Crystal  Symmetry  Method  N(E) within ~0.2 eV of EF [states/eV per atom]  Fermi velocity averaged over the Fermi surface [10⁵ m/s]  C11 [GPa]  C12 [GPa]  C44 [GPa]
ScRhNiGa  F-43m  hybrid DFT (HSE06)  0.579  4.948  112.5  180.7  76.24